First-principles data

| Crystal | Symmetry | Case | Method | Remark | Result |
|---|---|---|---|---|---|
| cubic perovskite BaNbO3 | Pm-3m | neutral Ba vacancy, 40-atom cell | PBEsol | - | average nearest-neighbor outward relaxation at the defect site 0.038 angstrom; max. displacement of host atoms 0.041 angstrom |
| NiH | - | (001) film, about 9 Å thick, with Co for the outermost Ni | PBE | - | vacuum work function 4.79 eV |
| Zr₂CN | P3̄m1, #164 | neutral Zr-site vacancy (V_{Zr}) (next to 6 C), 36-site supercell, all Δμ = 0 relative to the elemental phases | LDA | doubtful: it includes the strain energy of another functional's geometry | ΔEf 9.32 eV |
| HfSiO4 | Cmmm | (010) surface, 9.8 Å film | r2SCAN | - | mean NN distance 1.848 angstrom; slab thickness between the outermost nuclei 8.858 angstrom; minimum distance between any two atoms 1.718 angstrom |
| PbSi₄C₅ | R3m, #160 | - | PBEsol | - | unit-cell parameter a 3.197 angstrom; length of lattice vector c 39.69 angstrom; density 5.382 g/cm³; mean NN distance 1.903 angstrom; average distance from Si to its 4 nearest neighbors 1.924 angstrom |
| NiCu | C2/m | (001) surface, 12.6 Å film | r²SCAN+rVV10 | - | vacuum work function 4.68 eV |
| Bi₃SbS₆ | Cm, #8 | - | GLLB-SC | - | harmonic mean of the directional hole effective masses 0.873 m0 |
| BiSbTe₃ | P2/m, #10 | - | PBEsol+D3 | doubtful: the gap is so narrow that the bands may be crossed or inverted | calculated energy gap 0.14 eV |